Computed values

According to PBE0-D3(BJ)/SMD//B3LYP-D4, B–O bond cleavage in B(OH)₂-OSi(OH)₃ (a borosilicate glass cluster model) by HF in aqueous solution (plus 6 explicit H2O, etchant conc. 1 M, proceeding associatively) (remark: this method missed its lab check) has a ΔG‡ at 25 °C (maximum rise in G from the reactants or any prior minimum) of 43.5 kJ/mol and a common logarithm of the transition-state theory (TST) rate per bond per second in 1 molar etchant at 25 °C of 5.2. According to r²SCAN-D4/SMD//B3LYP-D4, H₃PO₄ attack on a Si(OSiH₃)(OH)₂-OSiH₃ cluster representing SiO₂ with Si–O bond rupture in aqueous medium (no explicit water beyond the model, etchant concentration 1 mol·L⁻¹, associative mechanism) (remark: this method missed its lab check) has a ΔG‡ at 25 °C (maximum rise in G from the reactants or any prior minimum) of 72.6 kJ/mol and a common logarithm of the transition-state theory (TST) rate per bond per second in 1 molar etchant at 25 °C of 0.1.